| formula | case | method | min. Cu-Cu bond distance [angstrom] | longest Cu–Cu bond length [angstrom] | r(Cu_surf–Al_ads) [angstrom] | r(Cu_surf–Br_ads) [angstrom] |
|---|---|---|---|---|---|---|
| clean Cu(111) | surface Cu atom (bonded to 9 Cu, and to Al and Br of the adsorbate; 0.1 Å below the adsorbate-free surface's top heavy atom) beside intact adsorbed AlBr3, adsorption density 1.14 nm⁻² | r2SCAN+rVV10 | 2.45 | 2.58 | 2.45 | 2.72 |